Calculated properties

Calculations on sodium lead sulfide (Na4PbS4) (space group P-42_1c, no. 114) with DFT (r2SCAN) yield a net moment of 0.00 μB per atom.
Calculations on NiMnVO5 (space group C2/c) with PBE+U (remark: the magnetic order is undecided) yield a net moment of 0.50 μB per atom.
Calculations on silver barium tin sulfide (Ag2BaSnS4) (space group I222, no. 23) with vdW-DF-cx yield a net moment of 0.00 μB per atom.
With r²SCAN+rVV10, we obtain for copper protactinium oxide (CuPaO4) (space group P4/nmm, no. 129) a net moment of 0.00 μB per atom.
Calculations on Ba2SrTeO6 (space group Fm-3m, no. 225) with hybrid DFT (HSE06) yield a net moment of 0.00 μB per atom.
With r²SCAN+rVV10, we obtain for cesium silver iodide (Cs3AgI4) (space group I-43m, no. 217) a net moment of 0.00 μB per atom.
Calculations on LiInF4 (space group Pbcn) with DFT (r2SCAN) yield a net moment of 0.00 μB per atom.
With r²SCAN+rVV10, we obtain for GdTe2O5Cl (space group P4/nmm, no. 129) a net moment of 0.00 μB per atom.
Calculations on barium copper cadmium phosphide (BaCu5CdP2) (space group P4/mmm, no. 123) with DFT (r2SCAN) yield a net moment of 0.00 μB per atom.
Calculations on potassium titanium selenide (K2Ti3Se6) (space group P-31m, no. 162) with DFT-PBE yield a net moment of 0.18 μB per atom.
Calculations on CuMnP2Se6 (space group C2, no. 5) with r²SCAN+rVV10 yield a net moment of 0.40 μB per atom.
With r²SCAN+U, we obtain for CrTeO3 (space group Pnma, no. 62) a net moment of 0.00 μB per atom.
With DFT-PBE, we obtain for strontium nitride (SrN2) (space group Pa-3, no. 205) a net moment of 0.00 μB per atom.
Calculations on NdGa2Al2 (space group I4/mmm) with DFT (r2SCAN) (remark: 4f moments left out) yield a net moment of 0.00 μB per atom.
Calculations on Te15Br2Cl2 (space group P1, no. 1) with r²SCAN+rVV10 yield a net moment of 0.00 μB per atom.
With r²SCAN+D4, we obtain for C3H3S2I (space group Cmcm) a net moment of 0.00 μB per atom.